- polar Pca2₁ phase of HfO<sub>2</sub> with 6.25 cat.% La and compensating vacancies on 1.56% of O sites, -3% biaxially strained (001) film, disorder represented by a single Hf<sub>30</sub>La<sub>2</sub>O<sub>63</sub> SQS, concerted polarization flip via Pbcm as the oxygens pass between cations from one side of their plane to the other: r2SCAN+rVV10 (remark: this method missed its lab check; real films switch at far lower fields) intrinsic coercive field from the path's steepest slope (forward) 30.1 MV/cm, intrinsic coercive field from the path's steepest slope (backward) 31.4 MV/cm
- wurtzite-type GaN with magnesium substituted on 8.33% and titanium on 8.33% of the cation sites, (0001)-oriented film at -2% epitaxial strain, biaxial, one Ga<sub>40</sub>Mg<sub>4</sub>Ti<sub>4</sub>N<sub>48</sub> special quasirandom structure, uniform switching through the hexagonal layered (h-BN-type) phase: r2SCAN+rVV10 (remark: this method missed its lab check; real films switch at far lower fields) intrinsic coercive field from the path's steepest slope (forward) 44.5 MV/cm, intrinsic coercive field from the path's steepest slope (backward) 42.5 MV/cm
- wurtzite-type ZnO with sodium substituted on 16.7% and gallium on 16.7% of the cation sites, zero stress, single Zn<sub>32</sub>Na<sub>8</sub>Ga<sub>8</sub>O<sub>48</sub> SQS, homogeneous polarization switching via the nonpolar h-BN-like phase: r²SCAN (remark: the same calculation in r2SCAN+rVV10 missed its lab check; real films switch at far lower fields) intrinsic coercive field from the path's steepest slope (forward) 15.5 MV/cm, intrinsic coercive field from the path's steepest slope (backward) 15.7 MV/cm
- polar Pca2₁ orthorhombic Hf<sub>0.5</sub>Zr<sub>0.5</sub>O<sub>2</sub>, (101) film, +2% biaxial strain, Hf<sub>16</sub>Zr<sub>16</sub>O<sub>64</sub> SQS cell, homogeneous polarization switching with polar and spacer layers interchanged: GGA-PBEsol (remark: the same calculation in r2SCAN+rVV10 missed its lab check; another path to the same state is lower; real films switch at far lower fields) intrinsic coercive field from the path's steepest slope (forward) 16.5 MV/cm, intrinsic coercive field from the path's steepest slope (backward) 15.6 MV/cm
- polar orthorhombic (Pca21) ZrO2 with Sr on 3.12% of the cation sites and Nb on 6.25% of the cation sites, stress-free, one quasi-random Zr29Nb2SrO64 cell, uniform polarization reversal with oxygen crossing the cation planes, through Pbcm: r2SCAN+rVV10 (remark: this method missed its lab check; real films switch at far lower fields) intrinsic coercive field from the path's steepest slope (forward) 13.8 MV/cm, intrinsic coercive field from the path's steepest slope (backward) 14.3 MV/cm
- wurtzite AlN with Zr on 6.25% of the cation sites and compensating vacancies on 2.08% of the cation sites, (0001) film at +3% biaxial strain, one quasi-random Al44Zr3N48 cell, uniform polarization reversal through the layered hexagonal structure: DFT-LDA (remark: the same calculation in r2SCAN+rVV10 missed its lab check; real films switch at far lower fields) intrinsic coercive field from the path's steepest slope (forward) 14.0 MV/cm, intrinsic coercive field from the path's steepest slope (backward) 14.0 MV/cm